Computed values

HSE06 at r2SCAN's lattice predicts that B on Si's site next to interstitial H in diamond cubic Si (space group Fd-3m) (charge 0, C3v symmetry, local vibrational mode: the 2nd highest of 3, 2-fold degenerate) has a harmonic frequency calculated in the 64-atom host supercell with one k-point of 673 cm^-1. rev-vdW-DF2 predicts that the band of the symmetric C-H stretch of CH3 bonded to C (one mode per cell) at the reacting site after the step O-H* + Si(nPr)Cl3 → O-Si(nPr)Cl2* + HCl on amorphous SiO2 slab bearing 4.1 OH per square nanometer of surface (computational cell 1.5 nm² in area) (remark: such values missed their lab check in r2SCAN+rVV10; one small patch, and a learned potential made the glass; the product may have lower forms) has a harmonic frequency ω of 2941 cm^-1.